Simulation summary

## a-In-Zn-O (cation ratio In:Zn = 5:1), In atom (bonded to 6 O at 2.12 to 2.28 Å), no defects, quench #5
LAK on r2SCAN geometries results
remark: such values missed their lab check, which had only other elements; a learned potential made the glass
quadrupole coupling C_Q of ¹¹⁵In: 169 MHz

## amorphous phase of In-Ga-Zn-O with 2:3:1 cation stoichiometry, In atom (bonded to 5 O; 3.98 Å from the defect) at an O vacancy (charge +2; the missing O was bonded to 1 In and 2 Ga; nearest metals Ga at 2.0 Å, In at 2.0 Å, Ga at 3.0 Å, Ga at 3.1 Å and Ga at 3.5 Å)
HSE06 on r2SCAN geometries results
remark: such values missed their lab check, which had only other elements; a learned potential made the glass
quadrupole coupling C_Q of ¹¹⁵In: 165 MHz

## amorphous In-Zn oxide (In:Zn = 2:1), In atom (with a share of the trapped electrons; neighbours O at 2.13, 2.15, 2.25 and 2.25 Å; nearest metal In at 2.81 Å; 1.94 Å from the defect) at an O vacancy holding one H (charge -1; as H on metal; the missing O was bonded to 3 In and 1 Zn; nearest metals In at 1.9 Å, In at 2.1 Å, In at 2.6 Å, Zn at 2.7 Å and In at 2.9 Å)
LAK on r2SCAN geometries results
remark: such values missed their lab check, which had only other elements; a learned potential made the glass; it may ionize in a larger cell; metals trap two of the electrons, and in HSE06 such forms are almost never as stable as charge +1
quadrupole coupling C_Q of ¹¹⁵In: -204 MHz
field-gradient asymmetry η: 0.74

## amorphous phase of In-Ga-Zn-O with 10:1:1 cation stoichiometry, In atom (bonded to 6 O; 3.24 Å from the defect) at interstitial H (charge -1; as H on metal; nearest metals In at 1.8 Å, Zn at 2.2 Å, In at 2.8 Å, In at 3.2 Å and In at 3.2 Å)
LAK on r2SCAN geometries results
remark: such values missed their lab check, which had only other elements; a learned potential made the glass; usually not the lowest form at this charge; includes a lasting rearrangement of the glass
quadrupole coupling C_Q of ¹¹⁵In: 208 MHz